Computed values

| Formula | Symmetry | System | Theory | Remark | Substitutional energy [eV] |
|---|---|---|---|---|---|
| ordered Al0.4Ga0.6As | Cm, no. 8 | substitutional Ti impurity at the Al site (Ti(Al)) (site 2 of 2), substituted fraction x = 1/6 | DFT-PBE | doubtful | 0.89 |
| bcc Fe | Im-3m | Mo substituting for Fe, 1 in 32 | DFT-r2SCAN | doubtful: it includes the strain energy of another functional's geometry | 0.42 |